Calculated properties

DFT (r2SCAN) gives an O atom (bonded to 1 In and 3 Zn; 3.79 Å from the defect) at an O vacancy holding two H (charge 0; as two H on metals; the missing O was bonded to 2 In and 1 Zn; nearest metals In at 2.1 Å, In at 2.5 Å, Zn at 2.5 Å, Zn at 2.6 Å and Zn at 3.7 Å) in low-density a-InGaZnO<sub>4</sub> model with ρ = 4.75 g·cm⁻³ (remark: not checked against measurements; a learned potential made the glass; with the core hole its sign may differ) an initial-state O 1s binding-energy shift (relative to its element's mean in the defect-free film) of 0.64 eV and an initial-state O 1s binding-energy shift (relative to the same atom without the defect) of 0.17 eV.
DD-r²SCAN predicts that the Rh<sub>Zr</sub> defect in monoclinic O<sub>2</sub>Zr (space group P2<sub>1</sub>/c) (net magnetization 1 μB (q = -2), 0 μB (q = -3)) (remark: one charge is never the lowest (negative U); such values missed their lab check) has a relaxation energy (charge -2, from the geometry of charge -3) of 0.95 eV, a Huang Rhys factor (charge -2, from the geometry of charge -3) of 25, an effective phonon energy (charge -2, along the -2/-3 configuration coordinate) of 31 meV, a relaxation energy (charge -3, from the geometry of charge -2) of 0.90 eV, a Huang Rhys factor (charge -3, from the geometry of charge -2) of 23 and an effective phonon energy (charge -3, along the -2/-3 configuration coordinate) of 31 meV.
DFT (r2SCAN) predicts that F on Ti's site in TiSi2 (space group Cmcm) (remark: a host atom left its site as it relaxed) has a relaxation volume (216-site supercell) of 2.2 Å³, a distance from the defect atom to the nearest Si atom of 1.72 Å, a displacement of the F defect atom from the center of its site of 0.20 Å and a Bader charge of the F defect atom of -0.97 e.
hybrid DFT (HSE06) predicts that V_O near the Si<sub>4</sub>O<sub>5</sub>N<sub>2</sub>/Si(001) interface (4.3 Å from interface 1 in a-Si<sub>4</sub>O<sub>5</sub>N<sub>2</sub>, coordinated by 2 Si) (remark: one site in one model; shallow levels aren't counted) has a stable charge across the gap of Si of 0.00 e.
ωB97X-D3(BJ) gives gaseous TaF5(PMe3)⁻ (doublet, anion of: pentafluoro(trimethylphosphine)tantalum) a highest Hirshfeld spin population on one F atom of 0.06 and a Hirshfeld spin population on the trimethylphosphine ligand of 0.14.
ωB97M-V with measured sublimation enthalpies and rev-vdW-DF2's formation energy of the solid predicts that the reaction 1/2 [CoCl2]2(g) + 6 SiHCl3(g) → CoSi(s) + 5 SiCl4(g) + 3 H2(g) (remark: this method missed its lab check) has a reaction enthalpy at 298 K of -3.00 eV.
DFT-PBEsol gives N substituting for Si in an off-center position in CaSi<sub>2</sub> (space group R-3m) (Si site, Wyckoff 6c, nearest neighbor Si, d<sub>NN</sub> = 2.43 Å) (remark: not checked against measurements; a host atom left its site as it relaxed) a formation energy relative to that of N's most stable site (extreme Ca-rich limit, where a native defect costs no energy) of 1.49 eV, a formation energy relative to that of N's most stable site (extreme Si-rich limit, where a native defect costs no energy) of 2.89 eV and a formation energy relative to that of N's most stable site (chemical potentials midway between their two extremes) of 2.19 eV.
r²SCAN-D4//PBE0-D3(BJ) gives the gas-phase reaction TiCp(OMe)3 + NH3 → TiCp(NH2)(OMe)2 + MeOH (remark: not checked against measurements; the saddle lies below the separated products; the barrier from the reactants' complex may be much higher) an activation enthalpy at 298 K (one step, from separated reactants) of 58.5 kJ/mol.
r²SCAN ΔSCF gives an O atom (neighbours In at 2.09 Å (which has 6 O), Zn at 2.15 Å (5 O), In at 2.21 Å (6 O), In at 2.29 Å (6 O)) in amorphous 3:1:2 indium-gallium-zinc oxide (melt-quench model no. 7, without defects) (remark: not checked against measurements; a learned potential made the glass) a core-level O 1s binding-energy shift (relative to its element's mean in the defect-free film) of -0.48 eV.
DFT-PBEsol gives aluminum- and cerium-doped Pca2_1 Hf<sub>0.5</sub>Zr<sub>0.5</sub>O<sub>2</sub> with the two dopants on 6.25% and 3.12% of the cation sites respectively and 1.56% of the O sites vacant for charge compensation (zero external stress, random alloy modelled by one Zr<sub>15</sub>Hf<sub>14</sub>Al<sub>2</sub>CeO<sub>63</sub> SQS) (remark: not checked against measurements) a mean optical permittivity of 5.34.
r²SCAN+rVV10 predicts that the reaction BH3(g) → BH2* + H* (dissociative adsorption) at the two atoms of one dimer (bare Ge and bare Ge) on otherwise Cl-terminated Ge(001)-(2×1) (2.56 nm² simulation cell) has a zero-point correction to the activation barrier (from the adsorbed state) of -0.04 eV, a zero-point correction to the transition-state energy (relative to the separated reactants) of 0.04 eV and a zero-point correction to the adsorption energy before reaction of 0.09 eV.
transition-state theory on HSE06-D3(BJ)//r²SCAN+rVV10 predicts that the reaction [C5H7O2]* + HfCp(NMe2)3 → NMe2* + [C5H7O2]Hf(C5H5)(NMe2)2* (HfCp(NMe2)3 = (cyclopentadienyl)tris(dimethylamido)hafnium) at a full inhibitor layer of acetylacetone (enol) (bound by Hacac + OH* → C5H7O2* + H2O; 3.3 per nm²) on amorphous HfO<sub>2</sub> with 6.7 OH/nm² (supercell area 1.19 nm², p<sub>gas</sub> = 10 Pa) (remark: not checked against measurements; a higher saddle may lie on the way; from a constrained structure, not a true saddle; one patch of a glass that a learned potential made; with estimated vibrations) has a Arrhenius activation energy of the reaction from the adsorbed state (250 °C) of 2.33 eV, a log10 of the rate constant of the reaction from the adsorbed state in s⁻¹ (250 °C) of -14.4, a log10 of the reverse rate constant in s⁻¹ (250 °C) of 1.8 and a log10 of the forward rate per site in s⁻¹, ignoring the reverse reaction (250 °C) of -23.0.
hybrid DFT (HSE06) gives Pb on S's site in free-standing monolayer 2H-MoS2 (remark: such values missed their lab check) a transition level above valence band (0/-1) of 1.74 eV, a transition level below conduction band (0/-1) of 0.48 eV, a transition level relative to the vacuum level (0/-1) of -4.63 eV, a transition level above valence band (-1/-2) of 2.67 eV, a transition level below conduction band (-1/-2) of -0.45 eV and a transition level relative to the vacuum level (-1/-2) of -3.71 eV.
r²SCAN ΔSCF on r²SCAN+rVV10 geometries gives a Sn atom (bonded to 4 O, and to O of the surface) of intact adsorbed Sn(OMe)4 on hydroxylated α-Al<sub>2</sub>O<sub>3</sub>(0001) surface with 15.3 bridging OH groups per nm² (coverage = 0.73/nm2) (remark: not checked against measurements) a core-level Sn 3d5/2 binding-energy shift (relative to Sn bonded to 4 O in gaseous Sn(OMe)4) of -1.42 eV, an initial-state part of the Sn 3d5/2 shift (relative to Sn bonded to 4 O in gaseous Sn(OMe)4) of -0.48 eV and a final-state (screening) part of the Sn 3d5/2 shift (relative to Sn bonded to 4 O in gaseous Sn(OMe)4) of -0.94 eV.
HSE06+rVV10 on r²SCAN+rVV10 geometries gives one Fe atom on free-standing monolayer 1H-WS2 with one W vacancy (remark: the same calculation in r2SCAN+rVV10 missed its lab check) a binding energy (at its deepest site, against the free atom, positive if bound) of 8.01 eV and an energy relative to an adatom on the pristine sheet (at its deepest site) of -7.38 eV.
harmonic transition-state theory on optB88-vdW//rev-vdW-DF2 predicts that the reaction Mo(NH2)* → Mo(NH)* + H* on Mo/N-terminated β-Mo2N(001) (remark: the same calculation in rev-vdW-DF2 missed its lab check on barriers) has a log10 of the forward rate constant in s⁻¹ (200 °C) of 1.4, a log10 of the forward rate constant in s⁻¹ (300 °C) of 3.5 and a log10 of the forward rate constant in s⁻¹ (400 °C) of 5.0.